Calculated properties

Task: estimate the PBEsol on HSE06 geometries result for the complex formed by Ga at the Hf position and Ti at the Hf position in HfZrO4 in Pc, #7 (polar orthorhombic phase, Hf and Zr in alternate (001) planes, charge 0, spin 1/2, about C1 symmetry, nucleus: Ti with 7 O at 1.85 to 2.38 Å, part of the defect, 1.85 Å from the atom with the most spin) (remark: transition-metal guests' couplings missed their lab check; a lower, rearranged state exists; the orbital term is left out, and may be large).
Answer: A_dip(⁴⁷Ti) (A∥ = A_iso + 2A_dip) 0.01 MHz

Q: What does HSE06 give for the complex formed by Ti at the Hf position and Y at the Hf position in o-HfO2 in Pca2_1, #29 (charge 0, spin 1/2, about C1 symmetry, nucleus: Ti with 7 O at 1.88 to 2.29 Å, part of the defect, 2.15 Å from the atom with the most spin) (remark: transition-metal guests' couplings missed their lab check; a lower, rearranged state exists; the electron may be partly the host's own; the orbital term is left out, and may be large)?
A: The A_dip(⁴⁷Ti) (A∥ = A_iso + 2A_dip) is -0.25 MHz.